Calculated properties

DFT-r2SCAN predicts that 2H-CdSe (P6₃mc) doped with Al at 6.25% of the Cd sites (1.1×10²¹ Al per cm³) (neutral dopant repeated periodically, cell clamped at the dopant-free r2SCAN+rVV10 lattice, SO coupling ignored) (remark: not checked against measurements; the Fermi level is uncertain) has a Fermi level relative to the conduction band minimum of 1.476 eV.

DFT-r2SCAN predicts that an O atom (neighbours Ga at 1.83 Å (which has 4 O), Zn at 1.90 Å (4 O), In at 2.15 Å (5 O); 3.08 Å from the defect) at interstitial H (charge -1; as H on metal; nearest metals Zn at 1.6 Å, Zn at 1.8 Å, Zn at 3.0 Å, Zn at 3.6 Å and Ga at 3.7 Å) in amorphous InGaZnO_x (In/Ga/Zn molar ratio 3/1/2) (remark: such values missed their lab check; a learned potential made the glass; usually not the lowest form at this charge; includes a lasting rearrangement of the glass) has a ¹⁷O quadrupole coupling constant (C_Q) of 5.28 MHz and an asymmetry η_Q of the quadrupole coupling tensor of 0.57.

DFT-r2SCAN predicts that H interstitial in amorphous In-Si-Zn-O (In:Si:Zn = 3:1:2) (q = +1, hydroxyl site: O coordinated by In (2.11 Å), In (2.15 Å), In (2.54 Å), next O 1.78 Å away from H) (remark: a learned potential made the glass; this method's wavenumbers just missed their lab check) has an ω(O-H), harmonic stretch of 3308 cm-1, an oxygen–hydrogen bond length of 0.987 Å and a Bader charge of H of 0.62 e.

LAK on r2SCAN geometries gives an O atom (bonded to 3 In; 2.86 Å from the defect) at an O vacancy holding two H (charge 0; as two H on metals; the missing O was bonded to 2 In and 2 Zn; nearest metals Zn at 1.9 Å, In at 2.4 Å, Zn at 2.6 Å, In at 2.8 Å and Zn at 3.0 Å) in amorphous In-Zn-O with In:Zn = 1:2 (remark: such values missed their lab check; a learned potential made the glass) a ¹⁷O quadrupole coupling constant (C_Q) of 4.61 MHz.

HSE06 on r2SCAN+rVV10 geometries gives antipolar orthorhombic (Pbca) HfO2 doped with 12.5 cat.% La, charge-compensated by oxygen vacancies on 3.12% of the O sites (film constrained in plane to the (001) net of the polar phase, biaxially strained by +2%, own lowest-energy orientation, alloy modeled by one Hf28La4O62 SQS) (remark: not checked against measurements; the polar phase is strongly distorted) a shift of the highest occupied level from its position in the polar Pca2_1 film, using anion alignment of 0.00 eV and a ΔE_CBM vs polar Pca21 film (anion alignment) of 0.01 eV.

RPBE//rev-vdW-DF2 predicts that the reaction HfH(NH2)CpCl2* → Hf(NH2)CpCl2* + H* on Hf/N-terminated HfN(100) has an activation barrier relative to the adsorbed reactant of 0.98 eV.

RPBE predicts that the vacancy-C pair (V_Cu–C_i) in intermetallic Cu3Al in No. 59 (2b-site Cu vacancy (a shorter than b)) (remark: not checked against measurements; a lower pair with a displaced host atom isn't counted) has a defect formation energy relative to the lowest-energy C site at the Cu-rich limit where a native defect becomes spontaneous of 0.81 eV, a defect formation energy relative to the lowest-energy C site at the Al-rich limit where a native defect becomes spontaneous of 0.65 eV and a ΔE_f relative to the most stable C site (midpoint chemical potentials) of 0.73 eV.

DFT-HSE06 gives near-interfacial V_O defect with one N atom added, a-HfO2 on a-SiO2 (d_int = 5.5 Å (in a-HfO2, from interface #1)) (remark: one site in one model; the defect moves or rebonds away from this site; includes a wider rearrangement of the stack; an unsure charge correction; this method missed its lab check) an ε(+4/0) − E_VBM, a-HfO2 of 2.22 eV.

ωB97M-V/SMD//B3LYP-D4 with 12 explicit outer waters predicts that the aqueous species Mg(C2H7O7P2)(H2O)4⁺ (octahedral, singlet, ligand bound by 2 phosphoryl O, protonated at alcohol O and phosphoryl O ×3; ligand, in any protonation state: 1-hydroxyethane-1,1-diphosphonate) has a total outer-water charge (IAO) of 0.42 e.

harmonic transition-state theory on optB88-vdW//rev-vdW-DF2 gives CoH(PF3)4* → Co(PF3)4* + H* on P-precovered Co/Si-terminated CoSi(100) (5.1 P/nm²) (supercell area of 1.56 nm²) (remark: the same calculation in rev-vdW-DF2 missed its lab check on clean surfaces' barriers) a 200 °C forward rate constant, log10(k/s⁻¹) of 3.9, a 300 °C forward rate constant, log10(k/s⁻¹) of 5.4, a 400 °C forward rate constant, log10(k/s⁻¹) of 6.5 and a reactive sticking coefficient at 300 °C (log10) of -6.0.

harmonic transition-state theory on RPBE//rev-vdW-DF2 gives the Mo3Si(110) surface reaction SiH2I2* → SiH2I* + I* (Si-terminated slab, 8.9 at./nm² of preadsorbed Si) (supercell area of 1.35 nm²) (remark: DFT didn't follow the whole path; the reactant is unbound in this method, so this means little) a 200 °C forward rate constant, log10(k/s⁻¹) of 5.5, a 300 °C forward rate constant, log10(k/s⁻¹) of 6.6 and a 400 °C forward rate constant, log10(k/s⁻¹) of 7.3.

HSE06 on r2SCAN geometries gives an H atom (of a hydroxyl; nearest O at 0.992 and 1.77 Å; its O has Ga at 1.91 Å (which has 4 O), Ga at 1.95 Å (5 O)) at interstitial H (charge +1; as a hydroxyl; nearest metals Ga at 2.3 Å, Ga at 2.5 Å, Ga at 2.6 Å, Ga at 2.7 Å and Ga at 2.9 Å) in amorphous In-Ga-O with In:Ga = 1:5 (remark: such values missed their lab check, which had only other elements; a learned potential made the glass) a ²H quadrupole coupling constant C_Q of 0.213 MHz and an asymmetry η_Q of the quadrupole coupling tensor of 0.08.

binary-encounter-Bethe (BEB) theory on G0W0 levels//ωB97X-D3(BJ) gives gaseous Sn(nBu)Cl3 (name: butyltrichlorotin) (remark: not checked against measurements) a total electron ionization cross section at 100 eV of 24.0 Å², a total electron ionization cross section at 200 eV of 18.5 Å², a total electron ionization cross section at 500 eV of 10.6 Å² and a total electron ionization cross section at 1000 eV of 6.34 Å².

DD-RSH-CAM gives a H dopant on a S site (H_S) in stibnite Sb2S3 (Wyckoff position 4c, coordinated by 3 Sb at an average distance of 2.75 Å) (remark: this method missed its lab check) a (1-/1+) defect level above the top of the valence band of 1.31 eV and a (1-/1+) defect level below the bottom of the conduction band of 0.50 eV.

optB88-vdW//rev-vdW-DF2 predicts that the reaction Rh(cod)Cp(g) + 5/18 (CH3)3CNH2(g) → Rh(s) + cod(g) + 35/18 CH3CCH(g) + 5/18 HCN(g) (cod: 1,5-cyclooctadiene) (remark: this method missed its lab check, putting depositions too far uphill) has a reaction energy without zero-point or thermal corrections of 3.61 eV, a reaction Gibbs energy at 200 °C with all gaseous species at partial pressures of 1 bar of 1.58 eV, a reaction Gibbs energy at 300 °C with all gaseous species at partial pressures of 1 bar of 1.19 eV and a reaction Gibbs energy at 400 °C with all gaseous species at partial pressures of 1 bar of 0.81 eV.

r2SCAN-D4//ωB97X-D3(BJ) predicts that gaseous RhH(PH2)Cl3 (remark: a ground state's spin is unsure; a species has a lower, rearranged form) has a triplet energy relative to the singlet state of -26.3 kJ/mol.

DFT-r2SCAN predicts that Au on Ti's site in tetragonal SrTiO3 in I4/mcm (charge -1) (remark: such values missed their lab check, which had only other elements) has a mean Sr 3d BE shift vs. defect-free bulk in the initial-state approximation (4 atoms 3.4 Å from the defect centre, lower-valued of 2 groups at this distance) of -0.06 eV, an average initial-state Sr 3d core-level shift (CLS, binding-energy scale) from pristine bulk for 4 atoms in the shell 3.4 Å from the defect center, higher in value of the shell's 2 environments of 0.09 eV, an initial-state ΔBE(Ti 2p) vs. defect-free crystal (single atom at r = 3.9 Å from defect center) of 0.04 eV and an initial-state Ti 2p BE shift vs. the perfect crystal (avg. of 2 atoms, 4.0 Å from defect center) of -0.69 eV.

ωB97M-V/SMD//B3LYP-D4 predicts that the aqueous reaction HOCl + H16OSi10 (SMILES O[Si]12[SiH2][SiH]3[SiH2][SiH]([SiH2][SiH]([SiH2]3)[SiH2]1)[SiH2]2) → HCl + H16O2Si10 (SMILES O[Si]12O[SiH2][SiH]3[SiH2][SiH]([SiH2][SiH]([SiH2]3)[SiH2]1)[SiH2]2) (undissociated molecules at 1 mol/L in pure water, no explicit solvent) (remark: checked against only a few measurements) has a change in Gibbs energy on reaction at 25 °C of -414.4 kJ/mol and a reaction energy (electronic, no ZPE or thermal corrections) of -418.8 kJ/mol.

r2SCAN ΔSCF on r2SCAN+rVV10 geometries predicts that a surface Al atom (bonded to 6 Al, and to N of the adsorbate; 0.6 Å above the adsorbate-free surface's top heavy atom; one of 2 alike) beside intact adsorbed Zr(NMe2)4 on bare (111)-oriented aluminum surface (surface coverage 0.91 nm⁻²) (remark: its lab check passed, but had no case like this) has an Al 2p3/2 core-level binding energy relative to E_F (calibrated against one experimental peak) of 72.93 eV, an Al 2p3/2 binding energy shift relative to the substrate peak of 0.28 eV, a ΔBE_initial(Al 2p3/2) vs. substrate peak of 0.24 eV and a relaxation contribution to the Al 2p3/2 chemical shift with respect to the substrate peak of 0.04 eV.

r2SCAN+rVV10 predicts that Cu_6/CH3–Si(111) (one CH3 on each top-layer Si atom) (lowest total energy among the structures sampled, no cluster-surface reaction) (remark: this method missed its lab check; includes a change of depth between the clusters; rests on an intact structure that is metastable against reacting with the surface) has a binding energy relative to separate adsorbed clusters of 3 and 3 atoms (positive if bound) of -0.63 eV.

LC-ωPBE-D3(BJ)/SMD//B3LYP-D4 gives the aqueous cleavage of the Si-C bond of SiF3-CH=CH2 (a cluster model of a low-k film, as made or after a plasma) by F⁻ (microsolvated by 3 extra waters, 1 mol/L etchant, associative route) (remark: this method missed its lab check; no saddle was found, so a constrained structure stands in for it; in ωB97M-V/SMD it lies below a neighboring minimum, so is no barrier from that side) a Gibbs free energy of the first transition state (Si-F bond formation) relative to the separated reactants at 25 °C of 31.7 kJ/mol.

r2SCAN+rVV10 gives the reaction O-SiH2(NEt2)* + OH → O-SiH2(OH)* + NEt2 (ligand's substitution by a radical; following O-H* + SiH2(NEt2)2 → O-SiH2(NEt2)* + HNEt2; the grafted Si is bonded to one O of the surface) on α-cristobalite SiO2(101) with 4.9 single Si-OH groups per nm² (1.63 nm² supercell) a ΔZPE of reaction (separated reactants → separated products) of 0.03 eV.

r2SCAN-D4//ωB97X-D3(BJ) predicts that the gas-phase ligand exchange PtH(MeCp)(CH3)2 + BH3 → PtH2(MeCp)(CH3) + BH2CH3 (remark: not checked against measurements; a lower saddle may exist) has a Δ‡H at 298 K (singlet PES, referenced to separated reactants) of 48.3 kJ/mol.

DFT-r2SCAN gives a S-on-Zn antisite (S_Zn) in sphalerite (ZnS) (spin-polarized, total moment 1 μB at charge state +1 and 0 μB at charge state 0) (remark: this method missed its lab check) a (0/1+) defect level above the top of the valence band of 0.29 eV and a (0/1+) defect level below the bottom of the conduction band of 2.42 eV.

r2SCAN+rVV10 gives monoclinic (P21/c) Hf0.5Zr0.5O2 with Ba on 3.12% of the cation sites and Ta on 6.25% of the cation sites (stress-free, one quasi-random Zr15Hf14Ta2BaO64 cell) (remark: not checked against measurements) a shortest cell edge in the pseudocubic setting of 5.122 Å, a median of the three pseudocubic lattice parameters of 5.224 Å and a longest pseudocubic axis of 5.273 Å.

DFT-r2SCAN predicts that Br trapped at a vacancy of Zr in ZrN (zirconium nitride) in No. 225 (bromine with 6 N and 4 Zr in its coordination shell) has a Bader charge on Br of -0.60 e and a volume of the Br atom's Bader basin of 18.6 Å³.

PBEsol on HSE06 geometries predicts that a Ca dopant on a Sn site (Ca_Sn) in rutile SnO2 (charge 0, spin 1, about C2v symmetry, nucleus: Ca with 6 O at 2.17 to 2.38 Å, part of the defect, 2.38 Å from the atom with the most spin) has a quadrupole coupling constant e²qQ/h of ⁴³Ca of -3.72 MHz and an integrated spin magnetization in the atom's Voronoi volume of -0.007 electrons.

transition-state theory on r2SCAN+rVV10 predicts that the reaction N-H* + InMe3 → N-InMe2* + CH4 (first ligand exchange) on NH2/H-terminated GaN(10-10) (one NH2 per surface Ga, one H per surface N) (cell area 0.99 nm²) (remark: this method missed its lab check on barriers; a lower path may exist) has a log10 of the rate constant (s⁻¹) for reaction from the adsorbed state at 100 °C of -3.8, a log10 of the rate constant (s⁻¹) for reaction from the adsorbed state at 200 °C of -0.2, a log10 of the rate constant (s⁻¹) for reaction from the adsorbed state at 300 °C of 2.1 and a log10 of the rate constant (s⁻¹) for reaction from the adsorbed state at 400 °C of 3.8.

DFT-r2SCAN predicts that a free-standing 1 nm diameter [0001] nanowire of TaSi2 (tantalum silicide) in No. 180 (36 atoms/cell, cell formula Ta12Si24) has a fraction of bulk bonds broken in the ideal cut (bond cutoff 3.13 Å) of 27 % and a share of atoms with fewer nearest neighbours than in the bulk (ideal cut) of 75 %.

LAK on r2SCAN geometries predicts that an O atom (bonded to 1 In, 1 Ga and 1 Zn; 3.23 Å from the defect) at interstitial H (charge -1; as H on metal; nearest metals In at 1.8 Å, In at 1.9 Å, Zn at 2.7 Å, Zn at 3.0 Å and In at 3.2 Å) in amorphous InGaZnO_x (In/Ga/Zn molar ratio 2/1/1) (remark: such values missed their lab check; a learned potential made the glass; usually not the lowest form at this charge) has a ¹⁷O quadrupole coupling constant (C_Q) of 1.92 MHz.

binary-encounter-Bethe (BEB) theory on G0W0 levels//ωB97X-D3(BJ) gives gaseous ZnMe(OCH2CF3) (name: methyl(2,2,2-trifluoroethoxo)zinc) (remark: not checked against measurements) a total electron ionization cross section at 12 eV of 0.270 Å², a total electron ionization cross section at 15 eV of 1.08 Å², a total electron ionization cross section at 20 eV of 3.48 Å², a total electron ionization cross section at 30 eV of 7.96 Å², a total electron ionization cross section at 50 eV of 12.6 Å² and a total electron ionization cross section at 70 eV of 14.3 Å².

DD-r2SCAN + one-dimensional multiphonon theory with HSE06 coupling predicts that a Li dopant on a Mg site (Li_Mg) in MgO (magnesium oxide) in No. 225 (spin-polarized, total moment 1 μB at charge state 0 and 0 μB at charge state -1) (remark: from an extrapolated curve; near or past the s-wave limit, so it only shows fast capture; such values missed their lab check badly, and real capture can be far faster) has a hole-capture cross section of the -1 charge state at 300 K, direct multiphonon process of 8.5e-13 cm².